Computed values

LAK on r²SCAN+rVV10 geometries predicts that R3m γ-InSe with 3.12% Si_In (Si concentration 5.3×10²⁰ cm⁻³) (bulk van der Waals crystal, ordered neutral dopants on the site next to 3 Se and 1 In in the layer's upper half along z, lattice fixed at undoped-host r2SCAN+rVV10 values, 3m site, without spin-orbit coupling) (remark: the same calculation in HSE06 missed its lab check; another form is close in energy, and other methods may prefer it) has an optical effective mass for E ∥ c (pure host, rigid bands, equal electron count) of 0.324 m_0 and an optical effective mass normal to c of the undoped host at the same electron density in the rigid-band approximation of 0.370 m_0.

LAK on r²SCAN geometries gives Tl-doped ZnO (P63mc, 6.25% of Zn sites substituted, 2.6×10²¹ cm⁻³) (neutral dopants arranged periodically, fixed undoped r2SCAN cell, without spin-orbit interaction) (remark: the same calculation in HSE06 missed its lab check) an optical effective mass for E ∥ c (pure host, rigid bands, equal electron count) of 0.567 m_0 and an optical effective mass normal to c of the undoped host at the same electron density in the rigid-band approximation of 0.586 m_0.

r²SCAN predicts that Ge_Zn-doped Zn₂SnO₄ (P₄₁₂₂) at 3.12% Zn-site occupancy, 7.7×10²⁰ cm⁻³ (neutral dopant in a periodic supercell, site coordinated by 6 O, undoped r2SCAN lattice parameters, site symmetry 2, without SOC) (remark: the same calculation in HSE06 missed its lab check; another form is close in energy, and other methods may prefer it) has an optical effective mass for E ∥ c (pure host, rigid bands, equal electron count) of 0.465 m_0 and an optical effective mass normal to c of the undoped host at the same electron density in the rigid-band approximation of 0.474 m_0.

HSE06 on r²SCAN geometries gives Be-substituted Si₃Ge (P-4m2, 2.08% of Si atoms replaced, dopant density 7.5×10²⁰ cm⁻³) (chemically ordered alloy, supercell of neutral dopants, mm2 dopant site with 2 Si and 2 Ge nearest neighbors, lattice constants from undoped r2SCAN, SOC not included) (remark: this method missed its lab check; another form is close in energy, and other methods may prefer it) a m_opt,c of the pristine host under rigid-band hole doping to the same carrier concentration of 0.374 m_0 and a conductivity effective mass perpendicular to c for the undoped host with rigid bands at the same hole concentration of 0.375 m_0.

TASK on r²SCAN geometries gives the R3m phase of InGaZnO₄ with tungsten impurities occupying 6.25% of the gallium lattice sites (7.7×10²⁰ per cm³) (Ga–Zn layer-segregated crystal, periodically repeated neutral dopant, fixed undoped r2SCAN cell, 3m-symmetric site, no spin–orbit coupling) (remark: the same calculation in HSE06 missed its lab check; another form is close in energy, and other methods may prefer it) an optical effective mass for E ∥ c (pure host, rigid bands, equal electron count) of 0.414 m_0 and an optical effective mass normal to c of the undoped host at the same electron density in the rigid-band approximation of 0.396 m_0.

LAK on r²SCAN geometries predicts that F_O-doped Zn₂SnO₄ (P₄₁₂₂) at 3.12% site fraction, 1.5×10²¹ F/cm³ (periodic neutral doping, mixed 3 Zn / 1 Sn neighbour shell, cell fixed at the r2SCAN lattice of the undoped host, site symmetry 1, no SOC) (remark: the same calculation in HSE06 missed its lab check; another form is close in energy, and other methods may prefer it) has an optical effective mass for E ∥ c (pure host, rigid bands, equal electron count) of 0.460 m_0 and an optical effective mass normal to c of the undoped host at the same electron density in the rigid-band approximation of 0.470 m_0.

r²SCAN on r²SCAN+rVV10 geometries predicts that P-3m1 HfS₂ doped with 6.2×10^20 cm^-3 Br on S sites (2.08% substitution) (neutral dopants periodically arranged in the layered bulk, cell fixed to the undoped r2SCAN+rVV10 one, spin-orbit interaction omitted) (remark: the same calculation in HSE06 missed its lab check) has an optical effective mass for E ∥ c (pure host, rigid bands, equal electron count) of 3.53 m_0 and an optical effective mass normal to c of the undoped host at the same electron density in the rigid-band approximation of 0.498 m_0.

LAK on r²SCAN geometries predicts that Si-substituted GaAlAs₂ (P-4m2, 3.12% of Al atoms replaced, dopant density 3.4×10²⁰ cm⁻³) (ordered alloy, neutral dopants in a periodic supercell, undoped r2SCAN lattice parameters, without SOC) (remark: the same calculation in HSE06 missed its lab check) has an optical effective mass for E ∥ c (pure host, rigid bands, equal electron count) of 0.362 m_0 and an optical effective mass normal to c of the undoped host at the same electron density in the rigid-band approximation of 0.290 m_0.